Calculated properties

At the GW (G0W0@PBE) level, ordered MoSe0.5Te1.5 in P3m1, No. 156 (remark: doubtful) shows a theoretical minimum direct band gap of 1.262 eV.
At the GW (G0W0@PBE) level, lonsdaleite (carbon) in P63/mmc, No. 194 shows a theoretical minimum direct band gap of 6.675 eV. Experimentally, C (diamond, Fd-3m) has a smallest direct gap of 7.3 eV (298 K).